DFT results

[DFT (r2SCAN)] indium phosphide (space group F-43m), ordered substitutional alloy with C occupying 1/8 of the In sites, F-43m In7CP8 cell, zero net charge, (111)[11-2] shear deformation with all other strains free to relax: In-P bond length (most elongated bond of this type) under a shear strain of 17.5% = 2.743 angstrom, In-P bond length (most elongated bond of this type) under a shear strain of 21% = 2.781 angstrom, In-P bond length (most elongated bond of this type) under a shear strain of 22.8% = 2.798 angstrom, In-P bond length (most elongated bond of this type) under a shear strain of 24.5% = 2.824 angstrom